Simulation summary

[r2SCAN] Zr2Ir3Cd2 (R-3m, no. 166), +2.4% uniaxial strain along [1-100]: lowest q = 0 optical phonon frequency ν_opt (minus sign if imaginary) = 68.42 cm⁻¹
[PBEsol] HfZr3CN3 (Pmm2): lowest q = 0 optical phonon frequency ν_opt (minus sign if imaginary) = 137.5 cm⁻¹, electron-phonon coupling strength λ = 0.555, electronic mean free path ℓ at room temperature = 7.172 nm
[EAM (force field)] CoPt3 (R-3m, no. 166): lowest q = 0 optical phonon frequency ν_opt (minus sign if imaginary) = 56.51 cm⁻¹
[r2SCAN] B2Al4P5As (P3m1, no. 156): lowest q = 0 optical phonon frequency ν_opt (minus sign if imaginary) = 62.34 cm⁻¹
[PBEsol] PbGe2Te3 (Cm, no. 8): lowest q = 0 optical phonon frequency ν_opt (minus sign if imaginary) = 38.16 cm⁻¹
[PBEsol] Na2Cu2ZrO4 (C2/m, no. 12): lowest q = 0 optical phonon frequency ν_opt (minus sign if imaginary) = 65.91 cm⁻¹
[PBEsol] RbLaS2 (R-3m, no. 166): lowest q = 0 optical phonon frequency ν_opt (minus sign if imaginary) = 68.84 cm⁻¹, orientation-averaged phonon thermal conductivity at room temperature = 3.048 W/mK, κ_L (⊥ c, 300 K) = 3.636 W/mK, c-axis lattice thermal conductivity at room temperature = 1.871 W/mK, average lattice thermal conductivity of the isotopically pure crystal at room temperature = 3.064 W/mK
[MACE-MPA-0 (machine-learned potential)] Pb4CdSe2Te3 (R3m, no. 160): lowest q = 0 optical phonon frequency ν_opt (minus sign if imaginary) = 26.44 cm⁻¹